First-principles data

monoclinic CuPdOSe (Cm, monoclinic) by LDA → DOS near EF (about ±0.4 eV) 0.596 states/eV per atom
orthorhombic LiNb2O5 (Cmcm, orthorhombic) by AM05 → DOS near EF (about ±0.4 eV) 0.235 states/eV per atom
trigonal Ta4CN (P31m, trigonal) by PBEsol → DOS near EF (about ±0.4 eV) 0.332 states/eV per atom
trigonal Zr8Mo4CN3 (P-3m1, trigonal), at p = 4 GPa by r²SCAN+SOC → DOS near EF (about ±0.4 eV) 0.876 states/eV per atom
orthorhombic W3VS8 (Pmm2, orthorhombic), +1.6% axial strain in the [100] direction by PBE+D3(BJ) → DOS near EF (about ±0.4 eV) 0.235 states/eV per atom, total energy per atom referenced to zero strain 2.870 meV/atom, uniaxial stress (tension positive) 3.410 GPa
orthorhombic MnFePtNi (Pmm2, orthorhombic) by r²SCAN → DOS near EF (about ±0.4 eV) 0.607 states/eV per atom, maximum local spin moment 3.865 μB
tetragonal LaAl7N8 (P4/mmm, tetragonal) by MS2 → DOS near EF (about ±0.4 eV) 0.067 states/eV per atom
MoW4Ge3Si7 (Cm) by PBEsol → DOS near EF (about ±0.4 eV) 0.164 states/eV per atom
LiNbO2 (P-3m1) by PBE → DOS near EF (about ±0.4 eV) 0.299 states/eV per atom, configurational energy (P63/mmc ordering taken as zero) 478.7 meV/atom
orthorhombic HfTaN2 (Amm2, orthorhombic), +3% uniaxial deformation along [001], cell otherwise fixed by PW91 → DOS near EF (about ±0.4 eV) 0.320 states/eV per atom
hexagonal AuCo2Sn (P-6m2, hexagonal), ferromagnetic configuration by PBE → DOS near EF (about ±0.4 eV) 1.072 states/eV per atom, spin polarization around the Fermi energy -56.00 %, maximum local spin moment 1.228 μB
rhombohedral CoNiSi4 (R-3m, rhombohedral), +2% axial strain in the [11-20] direction by PBEsol → DOS near EF (about ±0.4 eV) 0.211 states/eV per atom, total energy per atom referenced to zero strain 3.523 meV/atom, uniaxial stress (tension positive) 4.534 GPa
orthorhombic W2TiMoSe8 (Pmm2, orthorhombic) by GFN1-xTB (tight binding) (remark: doubtful: it relaxed to a cell whose proportions differ from the given one's by over 8%) → DOS near EF (about ±0.4 eV) 0.401 states/eV per atom
monoclinic Fe3P2O10 (C2/m, monoclinic), +1% axial strain in the [100] direction by BLYP → DOS near EF (about ±0.4 eV) 0.308 states/eV per atom, spin polarization around the Fermi energy -33.06 %, maximum local spin moment 3.821 μB
orthorhombic In3PSb2 (Cmcm, orthorhombic) by LDA (remark: doubtful: the cells may differ in a second way, such as a distortion that only some of them made, so their differences needn't come from the stated change) → DOS near EF (about ±0.4 eV) 0.459 states/eV per atom
cubic Mo (Im-3m, cubic) by PBE → DOS near EF (about ±0.4 eV) 0.658 states/eV per atom